Crystal, Space group, Case, Theory, Net moment [μB per atom]
MnFeCo2, P2/m, +1% uniaxial strain along [100], DFT-PBE, 2.17